Simulation summary

| Compound | Symmetry | Functional | Incompressibility [GPa] |
|---|---|---|---|
| ScPt2Zn3 | P6/mmm | hybrid DFT (HSE06) | 138 |
| AlIn3N4 | P-43m | DFT (PBEsol) | 150 |